Crystal; Space group; Functional; Remark; Result
GaSrGeH; #156; DFT-r2SCAN; signs depend on the cell's orientation; "lattice-mediated part of the Pockels coefficient r33 1.51 pm/V; lattice-mediated part of the Pockels coefficient r13 -0.25 pm/V; lattice-mediated part of the Pockels coefficient r51 0.52 pm/V; lattice-mediated part of the Pockels coefficient r22 0.95 pm/V"
VGa3O7; #160; DFT-r2SCAN; signs depend on the cell's orientation; "lattice-mediated part of the Pockels coefficient r33 -2.04 pm/V; lattice-mediated part of the Pockels coefficient r22 0.45 pm/V; lattice-mediated part of the Pockels coefficient r51 0.42 pm/V; lattice-mediated part of the Pockels coefficient r13 0.16 pm/V"
AgCd2GaS4; Pmn21; DFT-r2SCAN; signs depend on the cell's orientation; "lattice-mediated part of the Pockels coefficient r33 1.59 pm/V; lattice-mediated part of the Pockels coefficient r23 -0.88 pm/V; lattice-mediated part of the Pockels coefficient r13 -0.87 pm/V; lattice-mediated part of the Pockels coefficient r42 -0.74 pm/V; lattice-mediated part of the Pockels coefficient r51 -0.73 pm/V"
ZrCaGe2O7; #5; DFT-r2SCAN; signs depend on the cell's orientation; "lattice-mediated part of the Pockels coefficient r43 -4.27 pm/V; lattice-mediated part of the Pockels coefficient r41 3.38 pm/V; lattice-mediated part of the Pockels coefficient r32 -1.46 pm/V; lattice-mediated part of the Pockels coefficient r61 0.93 pm/V; lattice-mediated part of the Pockels coefficient r52 0.75 pm/V; lattice-mediated part of the Pockels coefficient r63 0.30 pm/V"
Al2Zn2S5; #4; DFT-r2SCAN; signs depend on the cell's orientation; "lattice-mediated part of the Pockels coefficient r22 0.00 pm/V; lattice-mediated part of the Pockels coefficient r32 -0.24 pm/V; lattice-mediated part of the Pockels coefficient r12 -0.20 pm/V; lattice-mediated part of the Pockels coefficient r43 -0.15 pm/V; lattice-mediated part of the Pockels coefficient r61 -0.11 pm/V; lattice-mediated part of the Pockels coefficient r41 0.05 pm/V"
Ti4Ca4GeSi3O20; #1; DFT-r2SCAN; signs depend on the cell's orientation; "lattice-mediated part of the Pockels coefficient r22 -30.7 pm/V; lattice-mediated part of the Pockels coefficient r21 15.6 pm/V; lattice-mediated part of the Pockels coefficient r62 11.7 pm/V; lattice-mediated part of the Pockels coefficient r12 -11.1 pm/V; lattice-mediated part of the Pockels coefficient r61 -6.45 pm/V; lattice-mediated part of the Pockels coefficient r11 6.24 pm/V"
KB5O6(OH)4·2H2O; #41; r2SCAN and r2SCAN+rVV10; signs depend on the cell's orientation; "lattice-mediated part of the Pockels coefficient r42 -1.10 pm/V; lattice-mediated part of the Pockels coefficient r23 -0.82 pm/V; lattice-mediated part of the Pockels coefficient r33 0.53 pm/V; lattice-mediated part of the Pockels coefficient r51 0.14 pm/V; lattice-mediated part of the Pockels coefficient r13 0.10 pm/V"
AsS5F; #1; r2SCAN and r2SCAN+rVV10; signs depend on the cell's orientation; "lattice-mediated part of the Pockels coefficient r31 -0.32 pm/V; lattice-mediated part of the Pockels coefficient r53 -1.17 pm/V; lattice-mediated part of the Pockels coefficient r51 -0.50 pm/V; lattice-mediated part of the Pockels coefficient r33 -1.57 pm/V; lattice-mediated part of the Pockels coefficient r32 2.60 pm/V; lattice-mediated part of the Pockels coefficient r13 -0.16 pm/V"
ZnCdGe2P4; #82; DFT-r2SCAN; signs depend on the cell's orientation; "lattice-mediated part of the Pockels coefficient r63 0.43 pm/V; lattice-mediated part of the Pockels coefficient r41 0.38 pm/V; lattice-mediated part of the Pockels coefficient r13 0.02 pm/V; lattice-mediated part of the Pockels coefficient r51 0.02 pm/V"
VInMg2N4; #31; DFT-r2SCAN; signs depend on the cell's orientation; "lattice-mediated part of the Pockels coefficient r51 -0.41 pm/V; lattice-mediated part of the Pockels coefficient r23 0.09 pm/V; lattice-mediated part of the Pockels coefficient r13 -0.16 pm/V; lattice-mediated part of the Pockels coefficient r33 -0.34 pm/V; lattice-mediated part of the Pockels coefficient r42 -0.01 pm/V"
ZnMgSeS; #160; DFT-r2SCAN; signs depend on the cell's orientation; "lattice-mediated part of the Pockels coefficient r22 0.01 pm/V; lattice-mediated part of the Pockels coefficient r33 -0.09 pm/V; lattice-mediated part of the Pockels coefficient r13 -0.15 pm/V; lattice-mediated part of the Pockels coefficient r51 0.17 pm/V"
Zn4CdTe4S; #44; r2SCAN and r2SCAN+rVV10; signs depend on the cell's orientation; "lattice-mediated part of the Pockels coefficient r13 0.31 pm/V; lattice-mediated part of the Pockels coefficient r51 0.23 pm/V; lattice-mediated part of the Pockels coefficient r42 -0.44 pm/V; lattice-mediated part of the Pockels coefficient r23 -0.19 pm/V; lattice-mediated part of the Pockels coefficient r33 0.07 pm/V"
ScBiSe3; #160; r2SCAN and r2SCAN+rVV10; signs depend on the cell's orientation; "lattice-mediated part of the Pockels coefficient r33 8.84 pm/V; lattice-mediated part of the Pockels coefficient r22 -5.80 pm/V; lattice-mediated part of the Pockels coefficient r51 -3.99 pm/V; lattice-mediated part of the Pockels coefficient r13 0.76 pm/V"
Zn2OS; I-42d; DFT-r2SCAN; signs depend on the cell's orientation; "lattice-mediated part of the Pockels coefficient r41 -0.14 pm/V; lattice-mediated part of the Pockels coefficient r63 -0.08 pm/V"
diarsenic trioxide (As2O3); #4; r2SCAN and r2SCAN+rVV10; signs depend on the cell's orientation; "lattice-mediated part of the Pockels coefficient r22 0.75 pm/V; lattice-mediated part of the Pockels coefficient r12 -0.56 pm/V; lattice-mediated part of the Pockels coefficient r32 -0.49 pm/V; lattice-mediated part of the Pockels coefficient r61 -0.30 pm/V; lattice-mediated part of the Pockels coefficient r52 -0.30 pm/V; lattice-mediated part of the Pockels coefficient r63 -0.11 pm/V"
ZnHgMg2Se4; #121; r2SCAN and r2SCAN+rVV10; signs depend on the cell's orientation; "lattice-mediated part of the Pockels coefficient r63 2.92 pm/V; lattice-mediated part of the Pockels coefficient r41 1.39 pm/V"
HoHSe; #187; DFT-r2SCAN; signs depend on the cell's orientation; lattice-mediated part of the Pockels coefficient r22 0.67 pm/V
Ca(SCN)2·4H2O; #154; r2SCAN and r2SCAN+rVV10; signs depend on the cell's orientation; "lattice-mediated part of the Pockels coefficient r11 -0.45 pm/V; lattice-mediated part of the Pockels coefficient r41 -0.57 pm/V"
lithium hexafluorogermanate (Li2GeF6); #150; DFT-r2SCAN; signs depend on the cell's orientation; "lattice-mediated part of the Pockels coefficient r11 0.09 pm/V; lattice-mediated part of the Pockels coefficient r41 -0.08 pm/V"
Ga5P3Te2S; #25; DFT-r2SCAN; signs depend on the cell's orientation; "lattice-mediated part of the Pockels coefficient r51 0.07 pm/V; lattice-mediated part of the Pockels coefficient r23 0.66 pm/V; lattice-mediated part of the Pockels coefficient r42 0.91 pm/V; lattice-mediated part of the Pockels coefficient r13 -0.20 pm/V; lattice-mediated part of the Pockels coefficient r33 0.14 pm/V"
Zn2TeS; #115; DFT-r2SCAN; signs depend on the cell's orientation; "lattice-mediated part of the Pockels coefficient r51 -0.24 pm/V; lattice-mediated part of the Pockels coefficient r13 -0.16 pm/V"
W3Se2S4; P3m1; r2SCAN and r2SCAN+rVV10; signs depend on the cell's orientation; "lattice-mediated part of the Pockels coefficient r33 0.01 pm/V; lattice-mediated part of the Pockels coefficient r51 -0.03 pm/V; lattice-mediated part of the Pockels coefficient r22 0.03 pm/V; lattice-mediated part of the Pockels coefficient r13 0.00 pm/V"
Ca4SbAsO; I4mm; DFT-r2SCAN; signs depend on the cell's orientation; "lattice-mediated part of the Pockels coefficient r13 1.36 pm/V; lattice-mediated part of the Pockels coefficient r51 0.12 pm/V; lattice-mediated part of the Pockels coefficient r33 0.08 pm/V"
CdAs2; I4122; r2SCAN and r2SCAN+rVV10; signs depend on the cell's orientation; lattice-mediated part of the Pockels coefficient r41 -0.41 pm/V